{"compound": "tetragonal Al2TeO6", "space_group": "No. 136", "method": "r2SCAN", "stabilisation energy of the self-trapped hole relative to the delocalised hole [eV]": 0.06, "hole polaron level depth (ε_pol − E_VBM) [eV]": 1.01}